- Si (Fd-3m) with In on 0.781% of the Si sites (3.9×10²⁰ cm⁻³), periodic array of neutral dopants, at the undoped r2SCAN lattice, no spin-orbit coupling: r²SCAN (remark: not checked against measurements) E_V − E_F 0.156 eV, E_C − E_F 0.817 eV